Task: estimate the WC result for Ni4AuCuSn2 in Amm2.
Answer: density of states within about 0.2 eV of the Fermi level 0.602 states/eV per atom

Q: What does HSE06 hybrid DFT give for LaIrGeN in P4/nmm?
A: The density of states within about 0.2 eV of the Fermi level is 0.210 states/eV per atom, the shear modulus (Hill average) is 78.99 GPa, the Young's modulus (Hill average) is 203.8 GPa, the elastic constant C11 is 242.8 GPa, the elastic constant C12 is 101.5 GPa and the elastic constant C13 is 113.5 GPa.

Task: estimate the HSE06 hybrid DFT result for LuZn in Pm-3m (constrained to the ZrZn lattice).
Answer: density of states within about 0.2 eV of the Fermi level 0.578 states/eV per atom and mean Fermi velocity 5.565 10⁵ m/s

Q: What does HSE06 hybrid DFT give for CaLa2Te3 in P-3m1 (+1.8% [0001]/[1-100] shear strain)?
A: The density of states within about 0.2 eV of the Fermi level is 0.332 states/eV per atom, the energy relative to the unstrained cell is 1.399 meV/atom and the shear stress is 0.752 GPa.

Q: What does PBEsol+SOC give for Co2PdPt5 in I4/mmm?
A: The density of states within about 0.2 eV of the Fermi level is 1.438 states/eV per atom, the largest spin moment on one atom is 1.923 μB and the largest orbital moment on one atom, in size is 0.094 μB.

Task: estimate the PBEsol+SOC result for FeRh3Al2 in P4/mmm.
Answer: density of states within about 0.2 eV of the Fermi level 0.534 states/eV per atom, largest spin moment on one atom 3.129 μB and largest orbital moment on one atom, in size 0.066 μB

Q: What does r2SCAN meta-GGA give for ordered PdGe0.4Si0.6 in P4/mmm?
A: The density of states within about 0.2 eV of the Fermi level is 0.406 states/eV per atom.

Task: estimate the WC result for Au2As in Fm-3m.
Answer: density of states within about 0.2 eV of the Fermi level 0.289 states/eV per atom and mean Fermi velocity 8.325 10⁵ m/s